Simulation summary

| Formula | System | Functional | Result |
|---|---|---|---|
| cubic magnesium stannide | - | AM05 | lowest zone-center optical phonon frequency (negative if imaginary) 192.7 cm⁻¹ |
| CdI2-type nickel dioxide | -1% (0001) biaxial strain | PBE+D3(BJ) | strain-induced change in total energy 2.663 meV atom⁻¹; half-trace of the in-plane stress tensor (compression negative) -3.991 GPa |